DFT results

Formula, System, Theory, Remark, Result
bare TiN(100) slab, "reaction C5H4N* + H2 → pyridine + H* at a full inhibitor layer of pyridine (bound by pyridine → C5H4N* + ½ H2; 4.5 per nm²), in-plane cell area 1.78 nm², pressure of the gas 10 Pa", transition-state theory on r²SCAN+rVV10, this method missed its lab check on layers' densities and losses, "Arrhenius activation energy of the surface reaction starting from the adsorbed state at 250 °C 0.56 eV; log10 A (s⁻¹), reaction from the adsorbed state, 250 °C 12.2; common logarithm of the forward reaction rate coefficient (per second, from the adsorbed state) at 250 °C 6.8; log10(k_−1/s⁻¹) for the reverse step at 250 °C 4.7; Arrhenius desorption energy E_des of the gaseous product, T = 250 °C 1.18 eV; log10 of the attempt frequency for desorption of the volatile product in s⁻¹ at 250 °C 17.5"
non-crystalline SiO2 with 4.1 surface OH groups per square nanometer, "reaction CH3O3S* + H2O → MeSO3H + OH* at a full inhibitor layer of methanesulfonic acid (bound by MeSO3H + OH* → CH3SO3* + H2O; 3.4 per nm²), in-plane cell area 1.45 nm², pressure of the gas 10 Pa", transition-state theory on ωB97M-V//r²SCAN+rVV10, r2SCAN+rVV10 missed its lab check on layers' densities and losses; one patch of a glass that a learned potential made; the slab has a lower form, "Arrhenius activation energy of the surface reaction starting from the adsorbed state at 250 °C 0.86 eV; common logarithm of the forward reaction rate coefficient (per second, from the adsorbed state) at 250 °C 2.3; log10(k_−1/s⁻¹) for the reverse step at 250 °C 5.8; Arrhenius desorption energy E_des of the gaseous product, T = 250 °C 0.76 eV; log10 of the desorption rate constant of the gaseous product in s⁻¹ at 250 °C 10.4; log10 of the probability of reaction per gas-surface collision at 250 °C -8.5"